Calculated properties

| crystal | system | functional | lowest Wiberg bond order from Sn to F | highest Wiberg bond order from Sn to F | Wiberg bond order from Sn to hydroxide |
|---|---|---|---|---|---|
| aqueous [SnF₅(OH)]²⁻ ion | oct., spin mult. 1 | ωB97M-V/SMD//B3LYP-D4 with no outer waters | 0.44 | 0.46 | 0.58 |